VGe2 (space group I4/mmm) | PBEsol | formation enthalpy -0.24 eV atom⁻¹
Ag2AlGaO4 (space group R-3m) | MACE-MPA-0+D3(BJ) (machine-learned potential) | formation enthalpy -1.77 eV atom⁻¹
Cd2SnGeAs4 (space group Aem2) | LDA (remark: doubtful: it includes the strain energy of another functional's geometry) | formation enthalpy -0.02 eV atom⁻¹
MgZnS2 (space group P3m1) | SCAN+rVV10 | formation enthalpy -1.32 eV atom⁻¹
PtRuCu2Al6 (space group P3m1) | r2SCAN | formation enthalpy -0.58 eV atom⁻¹
NaAlSSe (space group R3m) | HSE06 (remark: doubtful: it includes the strain energy of another functional's geometry) | formation enthalpy -1.20 eV atom⁻¹
Ir2Ni2Ge3Si (space group Pm) | PET-OMat-S (machine-learned potential) | formation enthalpy -0.38 eV atom⁻¹
Mo3Se4 (space group R-3m) | rVV10 (remark: not the ground state) | formation enthalpy 0.17 eV atom⁻¹
HfNiGe (space group P2_1/m) | r2SCAN | formation enthalpy -0.78 eV atom⁻¹
Cu2HgSiS2Te2 (space group Fmm2) | SG4 | formation enthalpy -0.18 eV atom⁻¹
Hf5MoC4N2 (space group C2/m) | PBEsol | formation enthalpy -1.22 eV atom⁻¹
HfRhNiZn (space group I-4m2) | r2SCAN | formation enthalpy -0.64 eV atom⁻¹
La5Ag2Sn (space group I4/mcm) | PBEsol | formation enthalpy -0.35 eV atom⁻¹
In2Ga2PSb3 (space group P3m1) | PET-OMat-S (machine-learned potential) | formation enthalpy -0.08 eV atom⁻¹
CrPtAl (space group P6_3/mmc) | MACE-MPA-0 (machine-learned potential) (remark: not the ground state) | formation enthalpy -0.52 eV atom⁻¹
Cs2Cu2ZrTe4 (space group C2) | PBEsol (remark: doubtful: it relaxed to a cell whose proportions differ from the given one's by over 8%) | formation enthalpy -0.63 eV atom⁻¹
BaAu2HfSe4 (space group I222) | LDA (remark: doubtful: it includes the strain energy of another functional's geometry) | formation enthalpy -0.94 eV atom⁻¹
HfZrS3Te (space group P3m1) | r2SCAN (remark: doubtful: it includes the strain energy of another functional's geometry) | formation enthalpy -1.61 eV atom⁻¹
V2Si2O7 (space group Fd-3m) | PBEsol | formation enthalpy -2.54 eV atom⁻¹
BaCaZnP2 (space group Cmc2_1) | PBEsol | formation enthalpy -1.00 eV atom⁻¹
Ba2CaSb2 (space group P-3m1) | LDA | formation enthalpy -0.98 eV atom⁻¹
Pt2Ni3Al5 (space group P4/mmm) | mBEEF (remark: doubtful: it includes the strain energy of another functional's geometry) | formation enthalpy -0.92 eV atom⁻¹
Sn3Pb2Si3 (space group P3m1) | AM05 | formation enthalpy 0.28 eV atom⁻¹
Ba2AuO2I (space group R-3m) | MACE-MPA-0 (machine-learned potential) | formation enthalpy -2.01 eV atom⁻¹
CdPbP2 (space group P-4m2) | r2SCAN | formation enthalpy 0.03 eV atom⁻¹
RbLiHgSe2 (space group I-4m2) | SevenNet-0 (machine-learned potential) | formation enthalpy -0.87 eV atom⁻¹
Cu3ScAl2Se6 (space group C2) | GAM (remark: doubtful: it includes the strain energy of another functional's geometry) | formation enthalpy -0.32 eV atom⁻¹
ZrRuCoAl (space group F-43m) | r²SCAN-L | formation enthalpy -0.62 eV atom⁻¹
Ti6AlGa2N3 (space group C2/m) | PBEsol | formation enthalpy -1.27 eV atom⁻¹
RbNaMnF5 (space group Pmmm) | HSE06 | formation enthalpy -2.79 eV atom⁻¹
B2 InTe | RPA@r²SCAN | formation enthalpy -0.12 eV atom⁻¹; vs measured: InTe (I4/mcm): formation enthalpy = -17.2 kcal/mol (298 K)
BaPd2Al5 (space group Immm) | mBEEF (remark: doubtful: it includes the strain energy of another functional's geometry) | formation enthalpy -0.71 eV atom⁻¹